First-principles data

hexagonal BaO3Ti in P63/mmc was studied in r2SCAN, where its enthalpy of formation equals -3.40 eV per atom. When BaO3Ti (P4mm) is measured, the formation enthalpy is -1653 kJ/mol (298 K).
Within r2SCAN, FeIrTa6(2 0 1) surface in Pm-3 is found to have a surface energy per unit area of 3.04 J/m^2.
CaGaGeN3 in Cc was studied in r2SCAN, where its bulk modulus equals 159 GPa.
AlO32W8Y7 in P1 was studied in r²SCAN+U, where its magnetic moment per atom equals 0.17 μ_B/atom.
Within r2SCAN, AcAs2Pt2 in Pnma is found to have a ρ_calc of 11.87 g/cm3, an E_compound − E_competing phases of 45 meV per atom, an atomisation energy per atom of 5.16 eV per atom and a DOS(E_F) of 0.35 per eV per atom.
AsHf2Te in P63/mmc was studied in r2SCAN, where its ρ_calc equals 10.56 g/cm3, its E_compound − E_competing phases equals 89 meV per atom, its atomisation energy per atom equals 5.39 eV per atom and its DOS(E_F) equals 0.38 per eV per atom.
Within r2SCAN, RbBaTa2Nb3O9 in P4mm is found to have a bulk modulus of 199 GPa.
Ag2Cl4Sn in I4/mmm was studied in r²SCAN+rVV10, where its magnetic moment per atom equals 0.00 μ_B/atom.
Bi10Cu12GdS36ScSr12 in Pm was studied in r2SCAN, where its theoretical energy band gap equals 1.69 eV.
Within r2SCAN, the (210) surface of Ca5Au2Tl4 in Pbam is found to have a surface energy per unit area of 0.77 J/m^2.
CsSb2Sc3Te2 in R-3m was studied in r²SCAN+rVV10, where its cell volume per atom equals 30.0 A^3/atom.
CrZr6Br12 in R-3 was studied in r2SCAN, where its bulk modulus equals 18 GPa.